First-principles data

crystal & case & functional & remark & result \\
\hline
aqueous conversion of [WF3(OH)(H2O)2] (octahedral, triplet) to [WF3(OH)(H2O)2] (octahedral, singlet) & - & PBE0-D3(BJ)/SMD//B3LYP-D4 with no outer waters & not checked against measurements & change in standard Gibbs free energy at 25 °C 70.1 kJ/mol \\
amorphous In-Ga-Zn-O (In:Ga:Zn = 4:1:1) & O atom (bonded to 4 In; 3.65 Å from the defect) at interstitial H (charge -1; as a hydroxyl; nearest metals Zn at 2.5 Å, In at 2.5 Å, In at 2.7 Å, In at 2.8 Å and In at 3.0 Å) & r²SCAN & not checked against measurements; a learned potential made the glass; metals trap two of the electrons, and in HSE06 such forms are almost never as stable as charge +1; includes a lasting rearrangement of the glass; without the cell's charged background, about 0.2 eV higher per unit of positive charge; with the core hole its sign may differ & initial-state ΔBE(O 1s) vs. the O mean in the defect-free film 0.43 eV; initial-state chemical shift of the O 1s XPS binding energy from the same atom's defect-free value 0.35 eV \\